{"formula": "Pb2TiNbO6", "sg": "P4/mmm, no. 123", "xc": "r²SCAN", "density [g/cm^3]": 8.429, "average nearest-neighbor distance [Å]": 2.142, "a [Å]": 4.003, "length of lattice vector c [Å]": 8.003, "mean distance between the niobium site and the 6 closest atoms [Å]": 2.007}